1. V12Ga2SiGe (Fm-3): vdW-DF2 formation enthalpy -0.14 eV per atom
2. Rb2Ag2HfS4 (C222): revTPSS (remark: doubtful: it includes the strain energy of another functional's geometry) formation enthalpy -1.02 eV per atom
3. Al4BN4As (R3m): r²SCAN formation enthalpy -0.96 eV per atom
4. Mg4Ta4FeRu3Ni4 (P-43m): GGA-PBEsol formation enthalpy -0.17 eV per atom
5. monoclinic SnTeSe4 (C2/m, monoclinic): MS2 (remark: doubtful: it includes the strain energy of another functional's geometry) formation enthalpy -0.19 eV per atom
6. orthorhombic Al4GaAsSb4 (Imm2, orthorhombic): revTPSS (remark: doubtful: it includes the strain energy of another functional's geometry) formation enthalpy -0.13 eV per atom
7. rhombohedral Al4Ni2AgIr (R-3m, rhombohedral): PET-OMat-S (machine-learned potential) formation enthalpy -0.53 eV per atom
8. Ruddlesden–Popper Ru2Sr3O7 (I4/mmm, tetragonal): r²SCAN formation enthalpy -2.27 eV per atom
9. InGa5B2As8 (R3m): r²SCAN formation enthalpy -0.18 eV per atom
10. monoclinic Ag4Sb (C2/m, monoclinic): PET-MAD-S 1.6 (machine-learned potential) formation enthalpy 0.05 eV per atom
11. tetragonal GaZn3Pd4Ba2 (P-4m2, tetragonal): mBEEF (remark: doubtful: it includes the strain energy of another functional's geometry) formation enthalpy -0.62 eV per atom
12. La4BiSbSe2 (P2/m): HSE06 formation enthalpy -1.80 eV per atom